DFT results

Task: estimate the HSEsol result for the (010) surface of orthorhombic aluminum niobate (AlNbO4) (space group P21212, no. 18) (4.9 Å film).
Answer: calculated band gap 4.13 eV

Q: What does r2SCAN+D3(BJ) give for hexagonal ordered AgBr0.5I0.5 (space group P63mc, no. 186)?
A: The calculated band gap is 1.51 eV.

Task: estimate the r²SCAN result for tetragonal NiZrGeAs (space group P4/nmm, no. 129).
Answer: lattice constant a 3.731 Å and lattice constant c 9.252 Å

Q: What does GGA-PBEsol give for K2NiF6 (space group Fm-3m)?
A: The calculated band gap is 1.73 eV.

Task: estimate the GGA-PBEsol result for a neutral O vacancy (1-fold site) in CoSO4 (space group Pnma) (48-atom cell, from the pure elements) (remark: not the ground state).
Answer: defect formation energy 2.80 eV

Q: What does r²SCAN give for tetragonal BaSr2CaSb2O (100) (space group I4mm, no. 107) (9.9 Å film)?
A: The ionization potential is 2.55 eV.

Task: estimate the GGA-PBEsol result for U2TlSe6 (space group Immm).
Answer: net moment 0.39 μB per atom

Q: What does r²SCAN give for orthorhombic Ti2AgAl3 (010) (space group Cmmm, no. 65) (12.4 Å film)?
A: The density of states within about 0.2 eV of the Fermi level is 0.653 states/eV per atom.

Q: What does GGA-PBEsol give for a neutral Se vacancy defect (Va_Se) (next to 1 Ga, 2 Mn and 1 V) in rhombohedral Mn3GaVSe8 (space group R3m, no. 160) (26-atom cell, from the pure elements) (remark: doubtful)?
A: The defect formation energy is 2.02 eV.

Q: What does HSE give for tetragonal Sc4HfPd5 (101) (space group P4/mmm, no. 123) (12.8 Å film)?
A: The density of states within about 0.2 eV of the Fermi level is 0.501 states/eV per atom.

Task: estimate the HSE result for Hf2ZrN (space group Cmmm).
Answer: density of states within about 0.2 eV of the Fermi level 0.323 states/eV per atom and mean Fermi velocity 5.287 10⁵ m/s

Task: estimate the GGA-PBEsol result for triclinic Co4Pt6Ni2Cu3Au (space group P1, no. 1).
Answer: mean distance from Au to its 12 nearest neighbours 2.718 Å

Task: estimate the LDA result for a neutral F vacancy defect (Vac_F) in orthorhombic Ca5NbN4F2 (space group Amm2, no. 38) (36-atom cell).
Answer: density of states within about 0.4 eV of the Fermi level 0.133 states/eV per atom

Q: What does r2SCAN-L give for tetragonal AgSn4Se5 (110) (space group I4/m, no. 87) (13.0 Å film) (remark: doubtful: it includes the strain energy of another functional's geometry)?
A: The surface energy is 0.24 J/m².

Task: estimate the r2SCAN+rVV10 result for tetragonal Cd4FeOSe4 (100) (space group I-4, no. 82) (9.1 Å film).
Answer: density of states within about 0.2 eV of the Fermi level 0.177 states/eV per atom, spin polarisation near the Fermi level -97.71 % and largest spin moment on one atom 3.395 μB

Q: What does HSE06+D3 give for an ultrathin sheet of monoclinic MgMoF6 (space group C2/m, no. 12) (2 layers)?
A: The ionization potential is 7.75 eV.

Task: estimate the r²SCAN result for a neutral As vacancy (next to 3 Al and 1 In) in InAl5N4As2 (space group R3) (48-atom cell).
Answer: calculated widest gap near the Fermi level 0.703 eV and calculated gap between filled and empty levels 0.703 eV

Q: What does GGA-PBEsol give for tetragonal YCoSi (100) (space group P4/nmm, no. 129) (7.8 Å film)?
A: The surface energy is 1.68 J/m².

Q: What does GGA-PBEsol give for a neutral Ge-on-Se antisite (Ge_Se) (next to 3 In and 1 Sn) in rhombohedral ordered Sn0.5Ge0.5In2Se4 (space group R3m, no. 160) (28-atom cell)?
A: The mean outward shift of the defect site's first shell of neighbours is -0.117 Å and the largest shift of a host atom is 0.353 Å.

Q: What does r2SCAN+D3(BJ)-ATM give for hexagonal NaBC (11-20) (space group P63/mmc, no. 194) (4.2 Å film)?
A: The ionization potential is 3.36 eV.

Q: What does GGA-PBEsol give for monoclinic SrMgAgAuZn (space group C2, no. 5)?
A: The density of states within about 0.4 eV of the Fermi level is 0.472 states/eV per atom and the energy of mixing from SrMgAg2Zn and SrMgAu2Zn in the Imm2 structure is -24.82 meV/atom.

Task: estimate the HSE06+D3 result for an ultrathin sheet of triclinic AgBSe2 (space group P-1, no. 2) (2 layers).
Answer: calculated smallest direct gap 2.312 eV and hole mass (harmonic mean over directions) 1.635 m_e

Q: What does HSE give for tetragonal CaPdMnGe2 (100) (space group I-4m2, no. 119) (4.1 Å film)?
A: The net moment is 0.87 μB per atom.

Q: What does HSE give for rhombohedral SrMgPdAg (11-20) (space group R3m, no. 160) (4.6 Å film) (remark: doubtful: it includes the strain energy of another functional's geometry)?
A: The surface energy is 0.72 J/m².

Q: What does PBEsol+DMFT give for tetragonal Rb2VF2Br4 (space group I4/mmm, no. 139)?
A: The largest lasting moment of a d shell in the paramagnet is 1.088 μB and the largest instantaneous moment of a d shell is 1.628 μB.

Task: estimate the TM result for neutral C at an interstitial site (C_i) in trigonal Ni4Ag3In3 (space group P-3m1, no. 164) (30-atom cell, from the pure elements) (remark: doubtful: it includes the strain energy of another functional's geometry).
Answer: defect formation energy 0.30 eV

Q: What does HSE give for a neutral Zr vacancy defect (Vac_Zr) in tetragonal YSc2ZrSb2 (space group I4mm, no. 107) (30-atom cell, from the pure elements) (remark: doubtful: it includes the strain energy of another functional's geometry)?
A: The defect formation energy is 1.76 eV.

Task: estimate the mBEEF result for a neutral Al vacancy (next to 8 Al and 2 Ru) in YRuAl11 (space group P-1) (26-atom cell, from the pure elements) (remark: doubtful: it includes the strain energy of another functional's geometry).
Answer: defect formation energy 0.41 eV

Q: What does HSE give for In substituting for Ag (next to 8 Ag and 4 Au) in Au2Ag3 (space group I4/mmm) (1 in 15) (remark: doubtful)?
A: The substitution energy is -0.42 eV.

Task: estimate the GGA-PBEsol result for monoclinic CsRbPuO2Br4 (space group Cm, no. 8).
Answer: energy of formation -2.01 eV per atom

Task: estimate the GGA-PBEsol result for Y3Si2 (space group P4/mbm).
Answer: elastic constant C33 115.5 GPa, elastic constant C44 67.09 GPa and Poisson's ratio (Hill average) 0.244

Q: What does GGA-PBEsol give for Cd substituting for Al in GdAlO3 perovskite (space group Pnma) (25% Cd)?
A: The largest spin moment on one atom is 6.855 μB.